According to DFT-PBEsol, Li5Cu3 (space group P4/mmm, tetragonal) has a lowest optical phonon at the zone centre (negative if imaginary) of 30.94 cm⁻¹, a resistivity from phonons at 300 K (in the basal plane) of 6.645 μΩ cm, a resistivity from phonons at 300 K (along c) of 15.53 μΩ cm, an electron-phonon coupling constant λ of 0.373 and an electrons' mean free path at 300 K of 10.95 nm.
At the DFT-PBEsol level, Ti2NbAlC2 (space group P3m1, trigonal) shows a lowest optical phonon at the zone centre (negative if imaginary) of 72.18 cm⁻¹, a resistivity from phonons at 300 K (in the basal plane) of 24.23 μΩ cm, a resistivity from phonons at 300 K (along c) of 104.0 μΩ cm, an electron-phonon coupling constant λ of 0.136 and an electrons' mean free path at 300 K of 11.57 nm.
At the PET-MAD-S 1.6 (machine-learned potential) level, GaNbO4 (space group Pnc2) shows a lowest optical phonon at the zone centre (negative if imaginary) of 115.1 cm⁻¹, a mean lattice thermal conductivity at 300 K of 4.909 W/(m K) and a mean lattice thermal conductivity at 300 K with a single isotope of each element of 4.918 W/(m K).
According to PET-OMAD-S+D3(BJ) (machine-learned potential), Rb2MgC2O6 (space group R-3m, rhombohedral) has a lowest optical phonon at the zone centre (negative if imaginary) of 81.88 cm⁻¹, a mean lattice thermal conductivity at 300 K of 1.930 W/(m K), a lattice thermal conductivity across the c axis at 300 K of 2.298 W/(m K), a lattice thermal conductivity along the c axis at 300 K of 1.192 W/(m K) and a mean lattice thermal conductivity at 300 K with a single isotope of each element of 1.936 W/(m K).
According to DFT-HSE06, NaLi2P (space group R3m, rhombohedral) has a lowest optical phonon at the zone centre (negative if imaginary) of 113.7 cm⁻¹.
According to AM05, CrMn2Ga (space group Fm-3m) (remark: doubtful) has a lowest optical phonon at the zone centre (negative if imaginary) of 132.6 cm⁻¹.
According to DFT-HSE06, SrGa2B2N (space group I4/mmm, tetragonal) has a lowest optical phonon at the zone centre (negative if imaginary) of 104.3 cm⁻¹.
At the DFT (LDA) level, γ-TiAl (space group P4/mmm) shows a lowest optical phonon at the zone centre (negative if imaginary) of 308.6 cm⁻¹.
According to r2SCAN+D3(BJ), Na2AgNbO4 (space group I-42m, tetragonal) has a lowest optical phonon at the zone centre (negative if imaginary) of 51.09 cm⁻¹, a mean electronic relative permittivity of 3.192, a long-wavelength refractive index (mean over directions) of 1.786 and a birefringence (extraordinary less ordinary index) of -0.194.
According to PET-OMat-S (machine-learned potential), SrPdZn3 (space group I4mm, tetragonal) has a lowest optical phonon at the zone centre (negative if imaginary) of 64.89 cm⁻¹.
According to PET-OMat-S (machine-learned potential), Hf2CrN (space group Immm, orthorhombic) has a lowest optical phonon at the zone centre (negative if imaginary) of 111.0 cm⁻¹.
According to DFT-r2SCAN, MoPt (space group Amm2, orthorhombic) has a lowest optical phonon at the zone centre (negative if imaginary) of 114.8 cm⁻¹.
According to HSE06+D3, GaTeCl (space group P2_1/m, monoclinic) has a lowest optical phonon at the zone centre (negative if imaginary) of 40.25 cm⁻¹.
At the AM05 level, InGaNBi (space group P3m1) shows a lowest optical phonon at the zone centre (negative if imaginary) of 29.00 cm⁻¹.
At the DFT-PBEsol level, La2Si2Te (space group R-3m, rhombohedral) shows a lowest optical phonon at the zone centre (negative if imaginary) of 101.4 cm⁻¹, a resistivity from phonons at 300 K (in the basal plane) of 17.58 μΩ cm, a resistivity from phonons at 300 K (along c) of 307.8 μΩ cm, an electron-phonon coupling constant λ of 0.435 and an electrons' mean free path at 300 K of 7.492 nm.
At the r2SCAN+rVV10 level, Pd2InF8 (space group C2/m) shows a lowest optical phonon at the zone centre (negative if imaginary) of 68.81 cm⁻¹.